Computed values

According to HSE06, MoNi5(100) in Cmmm (3.6 Å film) has a mean density of states in a window of roughly ±0.2 eV centred on EF of 0.806 states/eV per atom.
According to r2SCAN, YNiAl3(001) in Pnma (21.1 Å film) has a surface energy of 1.80 J/m^2.
At the PBEsol level, cadmium replacing thallium in LuTlS2 in R-3m (1 in 7) shows a substitutional energy of 1.19 eV.
At the PBEsol level, Zr4VN4(101) in I4/m (7.6 Å film) shows a vacuum work function of 3.17 eV.
According to vdW-DF3-opt1, Ca6GaAl(100) in I4/mmm (10.5 Å film) has a vacuum work function of 3.04 eV.
At the r2SCAN level, Cd7S3SeTe3 in Cm shows a calculated largest Eg near the Fermi energy of 0.334 eV and a calculated E_gap (HOMO-LUMO) of 0.334 eV.
At the LAK level, a freestanding sheet of Sb2SeTe2 in P-1 (2 layers) shows a valence band maximum below the vacuum level of 4.83 eV.
According to SevenNet-0 (machine-learned potential), La2Zr2O5Te2(101) in I4/mmm (4.1 Å film) has a surface energy of 0.55 J/m^2.
At the HSE06 level, gallium replacing zinc in Zr3Pd3Zn2Al in Cm (1 in 12) shows a mean density of states in a window of roughly ±0.4 eV centred on EF of 0.498 states/eV per atom.
According to r2SCAN, TiSiGe(010) in Fdd2 (6.5 Å film) has a vacuum work function of 3.98 eV.
According to BEEF-vdW, a film with its surfaces parallel to the (11-20) planes of PdAuCuSn2 (about 9 Å thick (on the ordered crystal's own axes), with Sb for the outermost Sn) has a mean density of states in a window of roughly ±0.2 eV centred on EF of 0.377 states/eV per atom.
At the PET-MAD-S 1.6 (machine-learned potential) level, vanadium replacing niobium in Nb3Ga2C in P4_132 (1 in 12) shows a substitutional energy of 0.25 eV.
According to r2SCAN, the (100) surface of RbCuFCl2 in I4/mcm (10.9 Å film) has a calculated bandgap of 0.00 eV.
At the PET-OMAD-S (machine-learned potential) level, TaBSe in R-3m (remark: doubtful: it includes the strain energy of another functional's geometry) shows a heat of formation of -0.83 eV per atom.
According to WC, HfTi2V2N5(001) in I4/mmm (10.6 Å film) (remark: doubtful: it includes the strain energy of another functional's geometry) has a surface energy of 1.46 J/m^2.
According to optB88-vdW, a neutral vacancy on the niobium sublattice in NbCuAl in I4mm (27-atom cell, from the pure elements) (remark: doubtful: it includes the strain energy of another functional's geometry) has an E_f of 1.98 eV.